DFT results

Task: estimate the DFT (r2SCAN) result for an In atom (bonded to 5 O; to 6 O without the defect; 2.28 Å from the defect) at an O vacancy (charge 0; the missing O was bonded to 3 In and 1 Zn; nearest metals In at 1.7 Å, Zn at 1.7 Å, In at 2.3 Å, In at 2.6 Å and Ga at 3.6 Å) in amorphous InGaZnO4 (remark: not checked against measurements; a learned potential made the glass; with the core hole its sign may differ).
Answer: In 1s binding energy shift in the initial-state approximation, relative to the In mean in the pristine film 0.28 eV and initial-state In 1s core-level shift (CLS) from the same atom's binding energy in the pristine structure 0.42 eV